DFT-r2SCAN gives a 2D sheet of TiCdBr$_{3}$Cl$_{3}$ (remark: doubtful: it includes the strain energy of another functional's geometry) an energy of mixing from CdTiCl6 and CdTiBr6 as such sheets of -0.673 meV/atom.